Q: What does r2SCAN+rVV10 give for amorphous AlTaHfOx (Al:Ta:Hf = 37:35:28) (remark: a learned potential made the glass; this method failed its lab check; its conductivities tend to be low)?
A: The Allen-Feldman thermal conductivity at 300 K is 0.777 W m⁻¹ K⁻¹ and the α(300 K) is 0.329 mm²/s.